According to CCSD(T)-corrected RPA+rSE//r2SCAN+rVV10, MeOH adsorbed on α-cristobalite SiO2(101) with 2.4 OSiMe3 and 2.4 OH per nm² (coverage 0.61 per nm², intact) (remark: not checked against measurements; one of several forms of this termination) has an E_ads (negative for stable adsorption) of -0.69 eV.